{"formula": "TaNb9", "sg": "P4/mmm", "case": "(101) surface, 9.6 Å film", "xc": "HISS", "remark": "doubtful: it includes the strain energy of another functional's geometry", "surface energy [J/m2]": 2.54}
{"formula": "Fe2Co4InGa", "sg": "P4/mmm", "xc": "r2SCAN", "density of states within about 0.4 eV of the Fermi level [states/eV per atom]": 0.575, "spin polarisation near the Fermi level [%]": -33.92, "largest spin moment on one atom [μB]": 3.024, "energy of mixing from FeCo2Ga and FeCo2In in the Fm-3m structure [meV/atom]": 12.51}
{"formula": "CdO8Sn7", "sg": "Pmm2", "xc": "rVV10", "bulk modulus [GPa]": 32}
{"formula": "IrRh", "sg": "Pmmn", "case": "Ir_{Rh}^× defect, 32 atoms per supercell", "xc": "r2SCAN+SOC", "density of states within about 0.4 eV of the Fermi level [states/eV per atom]": 1.048}
{"formula": "Y3TaPt12", "sg": "P4/mmm", "case": "neutral Y vacancy (site 1 of 2), 32-atom cell, from the pure elements", "xc": "PET-OMAD-S (machine-learned potential)", "defect formation energy [eV]": 5.50}
{"formula": "Sn3ZnZr5", "sg": "P6_3/mcm", "case": "Ga_{Sn} defect, substitution level 1/12", "xc": "rMS-RPBEl", "remark": "doubtful: it includes the strain energy of another functional's geometry", "substitution energy [eV]": 0.47}
{"formula": "Ca2PbSnO6", "sg": "P21/c", "case": "(010) surface, 5.8 Å film", "xc": "PBEsol", "electron affinity [eV]": 4.52}
{"formula": "AuCu2Zn", "sg": "I4/mmm", "case": "(100) surface, 5.6 Å film", "xc": "LDA", "remark": "doubtful: it includes the strain energy of another functional's geometry", "surface energy [J/m2]": 1.80}
{"formula": "TaW2S6", "sg": "Cm", "xc": "r2SCAN+D3(BJ)", "lattice constant a [Å]": 12.29, "lattice constant b [Å]": 3.228, "lattice constant c [Å]": 9.613}
{"formula": "KNbO3 (10-11) surface", "sg": "R-3", "case": "9.1 Å thick layer", "xc": "MS2", "remark": "doubtful: it includes the strain energy of another functional's geometry", "surface energy [J/m2]": 0.45}
{"formula": "2H-SnS2", "sg": "P-3m1", "xc": "TASK", "theoretical band gap [eV]": 2.24, "measured": "band gap 2.31 eV"}
{"formula": "AuZn", "sg": "P213", "case": "(001) surface, 5.0 Å film", "xc": "vdW-DF3-opt1", "remark": "doubtful", "density of states within about 0.2 eV of the Fermi level [states/eV per atom]": 0.398}
{"formula": "ReO2F3", "sg": "P21/c", "case": "Mo substituting for Re, 1 in 8", "xc": "r2SCAN+rVV10", "lattice constant a [Å]": 5.367, "lattice constant b [Å]": 4.852, "lattice constant c [Å]": 12.31, "mean distance from the doped site to its 4 nearest neighbours [Å]": 1.796, "change in volume per atom [%]": 0.587}
{"formula": "CaCl6Na2Pb", "sg": "R3", "case": "Se_{Cl} defect (site 2 of 2), substitution level 1/18", "xc": "SevenNet-0+D3(BJ) (machine-learned potential)", "substitution energy [eV]": 2.69}
{"formula": "U3Pd2PtIn3", "sg": "P-6", "xc": "HSE06", "remark": "doubtful: it includes the strain energy of another functional's geometry", "energy of formation [eV/atom]": -0.82}
{"formula": "GeSe6Sn2", "sg": "C2/m", "xc": "r2SCAN+D3(BJ)", "mean spacing of the layers [Å]": 6.215}